Computed values

PbHfO3/SrZr0.5Hf0.5O3 on SrZr0.5Hf0.5O3(001); a dielectric-dependent hybrid + SOC; hole barrier from the first layer into the second 1.277 eV; calculated first layer's gap 3.581 eV; calculated second layer's gap 6.167 eV